With hybrid DFT (HSE06), we obtain for the (010) surface of Cu2ZnSiS3Se (Cm) (14.8 Å film) an electron affinity of 3.69 eV.
Calculations on TiNbC2 (P4/mmm) with DFT (r2SCAN) yield a ΔEf of -0.90 eV/atom.
Calculations on Ge₄SeTe₂S (Cm) with hybrid DFT (HSE06) (remark: doubtful) yield a median of the energy distribution of optical transitions of 1.990 eV.
Calculations on TiW₂NbO₈ (Imm2) with DFT (PBEsol) yield a Debye characteristic temperature from elastic data of 550.8 K.
Calculations on the (001) facet of Ti₆CN₂ (P4₂/mnm) (slab thickness = 13.7 Å) with mBEEF yield a calculated energy gap of 0.00 eV.
Calculations on the (101̄0) facet of Mg₂Ir₃Sb (P3̄m1) (slab thickness = 15.3 Å) with HISS yield a density of states within about 0.2 eV of the Fermi energy of 0.278 states/eV per atom.
Calculations on Cd₂Hg₄Se₅S (P1) with Stillinger-Weber (force field) yield a K0 of 54 GPa.
With DFT (r2SCAN), we obtain for CaPt₃P (I4mm) a cell length a of 4.013 Å and a length of lattice vector c of 10.81 Å.
Calculations on Se at the Ag position (SeAg) in beta-silver aluminate (1 out of 8) with GW (G0W0@r2SCAN) yield a calculated max. energy gap near EF of 1.851 eV and a calculated HOMO-LUMO gap of 1.851 eV. Experimentally, undoped AgAlO2 (orthorhombic β, Pna21) has a band gap of 2.95 eV.
With hybrid DFT (HSE06), we obtain for Rb₂LiVS₄ (Fddd) a calculated energy gap of 2.68 eV.
With hybrid DFT (HSE06), we obtain for Ag at the Cu position (AgCu) in CuWO₃F₂ (P2₁/m) (1 out of 4) a calculated HOMO-LUMO gap of 2.539 eV, a net magnetic moment of the simulation cell (spin only) of 3.997 μB and a largest single-site spin moment (m_max) of 0.815 μB.
Calculations on Pd₆AuZn₂ (Fmmm) with HSEsol yield a density of states within about 0.2 eV of the Fermi energy of 0.316 states/eV per atom.